formula & space group & system & observed & functional & result \\
\hline
Ca1 Gd1 Hg2 & Fm-3m & - & - & r²SCAN+rVV10 & volumetric mass density 9.72 g/cc; decomposition energy ΔE_d (compound minus competing phases) -7 meV atom⁻¹; E_coh 2.60 eV per atom; density of states at the Fermi level 0.57 per eV per atom \\
Ge1 Si1 Ti1 & Cmcm & - & - & r²SCAN & volumetric mass density 5.42 g/cc; E_coh 4.86 eV per atom; density of states at the Fermi level 0.278 per eV per atom \\
HfMoN2 & Pnma & - & - & r²SCAN & volumetric mass density 11.59 g/cc; decomposition energy ΔE_d (compound minus competing phases) 15 meV atom⁻¹; E_coh 6.65 eV per atom; density of states at the Fermi level 0.25 per eV per atom \\
Al2 Cu2 S1 Te3 & C2 & - & - & r²SCAN+rVV10 & volumetric mass density 5.04 g/cc; decomposition energy ΔE_d (compound minus competing phases) 33 meV atom⁻¹; E_coh 3.80 eV per atom \\
C4 Hf3 Nb1 & R-3m & - & - & r²SCAN & volumetric mass density 11.56 g/cc; decomposition energy ΔE_d (compound minus competing phases) 5 meV atom⁻¹; E_coh 7.98 eV per atom; density of states at the Fermi level 0.23 per eV per atom \\
Al1 Ca5 K1 Mg5 O36 Si12 & C2 & - & - & r²SCAN & volumetric mass density 3.30 g/cc; decomposition energy ΔE_d (compound minus competing phases) 18 meV atom⁻¹; E_coh 6.18 eV per atom \\
ScNi2Ge3 & I4/mmm & - & - & r²SCAN & volumetric mass density 6.80 g/cc; decomposition energy ΔE_d (compound minus competing phases) 31 meV atom⁻¹; E_coh 4.66 eV per atom; density of states at the Fermi level 0.48 per eV per atom \\
Sr2Nb2O7 (strontium pyroniobate) & Cmcm & - & Sr2Nb2O7 (Cmc21): density = 5.1 g/cm³ (X-ray density) & r²SCAN & volumetric mass density 5.10 g/cc; decomposition energy ΔE_d (compound minus competing phases) 5 meV atom⁻¹; E_coh 6.48 eV per atom \\
Cu2Te3 & C2/m & - & - & optB86b-vdW & volumetric mass density 7.33 g/cc; decomposition energy ΔE_d (compound minus competing phases) 34 meV atom⁻¹; density of states at the Fermi level 0.41 per eV per atom \\
Ni3Si & Pm-3m & - & density = 7.905 g/cm³ (Cu3Au type) & r²SCAN & volumetric mass density 8.15 g/cc; decomposition energy ΔE_d (compound minus competing phases) -19 meV atom⁻¹; E_coh 5.09 eV per atom; density of states at the Fermi level 0.51 per eV per atom \\
Ba5Sb3H & I4/mcm & - & - & r²SCAN & volumetric mass density 5.03 g/cc; decomposition energy ΔE_d (compound minus competing phases) 9 meV atom⁻¹; E_coh 3.45 eV per atom \\
Bi1 Ce1 H2 Ni1 & P63/mmc & - & - & r²SCAN & volumetric mass density 9.03 g/cc; decomposition energy ΔE_d (compound minus competing phases) 11 meV atom⁻¹; E_coh 3.68 eV per atom; density of states at the Fermi level 0.17 per eV per atom \\
Al1 Ni1 O8 W2 & P1 & - & - & r²SCAN+U & volumetric mass density 7.79 g/cc; decomposition energy ΔE_d (compound minus competing phases) 48 meV atom⁻¹ \\
Bi1 In3 Te2 & I4/mmm & - & - & r²SCAN+rVV10 & volumetric mass density 7.51 g/cc; decomposition energy ΔE_d (compound minus competing phases) 30 meV atom⁻¹; E_coh 2.86 eV per atom; density of states at the Fermi level 0.33 per eV per atom \\
F3 Rb1 V1 & Pm-3m & - & - & r²SCAN+U & volumetric mass density 4.37 g/cc; decomposition energy ΔE_d (compound minus competing phases) -25 meV atom⁻¹ \\
Bi2 Cs2 Zr1 & Ibam & - & - & r²SCAN & volumetric mass density 5.14 g/cc; decomposition energy ΔE_d (compound minus competing phases) -36 meV atom⁻¹; E_coh 2.87 eV per atom \\
H2 Pb1 Pr2 & I4/mmm & spin polarisation off & - & r²SCAN & volumetric mass density 8.09 g/cc; density of states at the Fermi level 0.107 per eV per atom \\
Ge1 S4 Zn2 & I-4 & - & - & r²SCAN & volumetric mass density 3.81 g/cc; decomposition energy ΔE_d (compound minus competing phases) 19 meV atom⁻¹; E_coh 3.38 eV per atom \\
Zr2Mn3Ni & R-3m & - & - & r²SCAN & volumetric mass density 7.03 g/cc; decomposition energy ΔE_d (compound minus competing phases) 0 meV atom⁻¹; E_coh 4.53 eV per atom; density of states at the Fermi level 0.55 per eV per atom \\
Cd3 S1 Se2 & Cc & - & - & r²SCAN+rVV10 & volumetric mass density 5.36 g/cc; decomposition energy ΔE_d (compound minus competing phases) 3 meV atom⁻¹; E_coh 2.81 eV per atom \\
SrAg2S2 & P-3m1 & - & - & r²SCAN & volumetric mass density 5.47 g/cc; decomposition energy ΔE_d (compound minus competing phases) 2 meV atom⁻¹; E_coh 3.75 eV per atom \\
Al2 B2 Co1 Fe2 & Cmmm & - & - & r²SCAN & volumetric mass density 5.94 g/cc; decomposition energy ΔE_d (compound minus competing phases) 6 meV atom⁻¹; E_coh 5.18 eV per atom; density of states at the Fermi level 0.27 per eV per atom \\
In1 Sn2 Sr2 Zn1 & P63/mmc & - & - & r²SCAN & volumetric mass density 5.29 g/cc; E_coh 2.83 eV per atom; density of states at the Fermi level 0.444 per eV per atom \\
C5 Hf6 O1 & C2/m & - & - & r²SCAN & volumetric mass density 12.81 g/cc; decomposition energy ΔE_d (compound minus competing phases) -4 meV atom⁻¹; E_coh 8.01 eV per atom; density of states at the Fermi level 0.18 per eV per atom \\
monoclinic yttrium oxide & - & - & density = 5.43 g/cm³ (monoclinic); Y2O3 (cubic, Ia-3): cohesive energy = 7.2726 eV per atom (0 K) & r²SCAN & volumetric mass density 5.45 g/cc; decomposition energy ΔE_d (compound minus competing phases) 34 meV atom⁻¹; E_coh 7.19 eV per atom \\
Sn1 Ta1 Ti2 & Fm-3m & - & - & r²SCAN & volumetric mass density 9.21 g/cc; decomposition energy ΔE_d (compound minus competing phases) 83 meV atom⁻¹; E_coh 5.36 eV per atom; density of states at the Fermi level 0.90 per eV per atom \\
Mn3 Ru1 Ta2 & P63/mmc & - & - & r²SCAN & volumetric mass density 12.15 g/cc; decomposition energy ΔE_d (compound minus competing phases) 21 meV atom⁻¹; E_coh 5.50 eV per atom; density of states at the Fermi level 0.74 per eV per atom \\
Ru1 Tc3 & P63/mmc & - & - & r²SCAN & volumetric mass density 11.70 g/cc; decomposition energy ΔE_d (compound minus competing phases) -2 meV atom⁻¹; E_coh 6.31 eV per atom; density of states at the Fermi level 0.89 per eV per atom \\
O12 Y1 Zr5 & P1 & - & - & r²SCAN & volumetric mass density 5.77 g/cc; decomposition energy ΔE_d (compound minus competing phases) 87 meV atom⁻¹; E_coh 7.29 eV per atom \\
Sc3CuSi3 & C2/m & - & - & r²SCAN & volumetric mass density 3.95 g/cc; decomposition energy ΔE_d (compound minus competing phases) 13 meV atom⁻¹; E_coh 5.06 eV per atom; density of states at the Fermi level 0.46 per eV per atom \\
Pb2Ti4O9F2 & C2/m & - & - & r²SCAN+rVV10 & volumetric mass density 6.26 g/cc; decomposition energy ΔE_d (compound minus competing phases) -5 meV atom⁻¹; E_coh 6.15 eV per atom \\
Ca1 O6 V3 & P21/c & - & - & r²SCAN+U & volumetric mass density 4.44 g/cc; decomposition energy ΔE_d (compound minus competing phases) 5 meV atom⁻¹ \\